DFT results

formula; space group; functional; result
CsLiHgBr4; P21/m, No. 11; r2SCAN+rVV10; energy separation between the two highest valence bands 0.04 eV
Rb2NaInBr6; I4/m, No. 87; r2SCAN+rVV10; "electron DOS mass m_de 0.47 m₀; effective density of states for electrons at T = 300 K 8.2e+18 cm^-3; ΔE to next CB 2.63 eV; effective mass (holes) 2.5 m₀; density of states effective mass of holes 7.8 m₀; effective density of states at the valence band edge at 300 K 5.5e+20 cm^-3"
Sc2GaBi; Cmcm, No. 63; r2SCAN meta-GGA; "shortest Ga–Ga distance 2.62 Å; nearest-neighbour bond length d(Sc–Bi) 2.92 Å"
SrCa(O2)2; C2; r2SCAN meta-GGA; average electron effective mass 1.30 m₀
Ce2BiCuS5; Pnma, No. 62; r2SCAN meta-GGA; "energy above the convex hull 0.0 meV per atom; cohesion energy 4.74 eV atom⁻¹; density ρ 5.86 g/cm3; energy of formation including the spin-orbit interaction -1.484 eV atom⁻¹"
YbRe2; P63/mmc; r2SCAN meta-GGA; worst-axis ρ_0λ 13.9 ×10⁻¹⁶ Ω m²
Pr5Si2O8(SeO3)3F; P-1, No. 2; r2SCAN meta-GGA; energy separation between the two highest valence bands 0.01 eV
CsRbPbS2; C2/m, No. 12; r2SCAN+rVV10 shifted to the HSE06 gap; "refractive index at 589 nm at 6° to the c axis 2.11; RI at 589 nm (almost normal to the bc plane) 2.25; b-axis refractive index at 589 nm 2.47"
Rb2K3TlBr6; C2/m, No. 12; r2SCAN+rVV10; "per-atom electron population of the occupied Tl(6p) states 0.8; per-atom electron population of the occupied Br(4p) states 5.7; normalized first moment of the occupied Br 4p projected density of states about the VBM -1.14 eV"
SrZn3Al2; Cmcm; r2SCAN meta-GGA; "ε′(633 nm) -7.6; ε_2 at 633 nm 37"
Fr2RbBiF6; P21/c, No. 14; r2SCAN meta-GGA; heat of formation -2.81 eV atom⁻¹
TlCo2Br6; C2/c, No. 15; r2SCAN+U+rVV10; "energy above the convex hull 97 meV per atom; density ρ 4.83 g/cm3; energy of formation including the spin-orbit interaction -0.578 eV atom⁻¹"
Sr6YSc(BO3)6; R-3; r2SCAN meta-GGA; "per-atom electron population of the occupied O(2p) states 5.1; normalized first moment of the occupied O 2p projected density of states about the VBM -2.34 eV"
Cu2NiTaO6; P1; r2SCAN+U; "electron DOS mass m_de 9.4 m₀; effective density of states for electrons at T = 300 K 7.2e+20 cm^-3; energy offset of the next same-spin conduction band 0.05 eV; effective mass (holes) 2.4 m₀; density of states effective mass of holes 9.2 m₀; effective density of states at the valence band edge at 300 K 7e+20 cm^-3"
MnInCr4S8; F-43m; HSE06 hybrid DFT; calculated VBM–CBM gap 0.00 eV
Zr3Co2Ga4; C2/m, No. 12; r2SCAN meta-GGA; heat of formation -0.54 eV atom⁻¹
Fe2CoRh6; Fmmm, No. 69; r2SCAN meta-GGA; calculated VBM–CBM gap 0.00 eV
Ta3NbC2As2; P3m1; r2SCAN meta-GGA; "plasma frequency 5.31 eV; rms electron group velocity at E_F 7.25 ×10⁵ m/s; resistivity–mean free path product (ρλ) 13.0 ×10⁻¹⁶ Ω m²; smallest principal plasma frequency 5.11 eV; ω_p,max 5.67 eV; ρλ along the most favorable axis 11.9 ×10⁻¹⁶ Ω m²"
C12H8O4; C2/c; r2SCAN+rVV10; "nearest-neighbour bond length d(H–O) 1.01 Å; nearest-neighbour bond length d(C–H) 1.08 Å; nearest-neighbour bond length d(C–O) 1.23 Å; shortest C–C distance 1.37 Å"
Cs3AgMg2Br9; P-3m1; HSE06 hybrid DFT; calculated single-spin-channel band gap 3.83 eV
C16H10Cl4O6Zn; P-1, No. 2; r2SCAN+rVV10; "per-atom electron population of the occupied Zn(3d) states 9.9; normalized first moment of the occupied Zn 3d projected density of states about the VBM -5.85 eV; per-atom electron population of the occupied H(1s) states 0.7; normalized first moment of the occupied H 1s projected density of states about the VBM -6.23 eV; per-atom electron population of the occupied C(2p) states 2.5; normalized first moment of the occupied C 2p projected density of states about the VBM -5.65 eV"
La4ON3; Cmmm, No. 65; r2SCAN meta-GGA; "principal EFG component V_zz at the O site -0.51 ×10²¹ V/m²; EFG asymmetry (O) 0.57; O quadrupolar coupling magnitude 0.314 MHz; position of the highest-frequency peak in the oxygen NQR spectrum 0.089 MHz"
La2ZnHfO6; R-3, No. 148; r2SCAN meta-GGA; "electron DOS mass m_de 7.2 m₀; effective density of states for electrons at T = 300 K 4.8e+20 cm^-3; ΔE to next CB 0.07 eV; effective mass (holes) 1.3 m₀; density of states effective mass of holes 4.0 m₀; effective density of states at the valence band edge at 300 K 2e+20 cm^-3"
TlReOBr4; C2/m, No. 12; r2SCAN+rVV10; Re spin moment magnitude (with SOC) 0.71 μ_B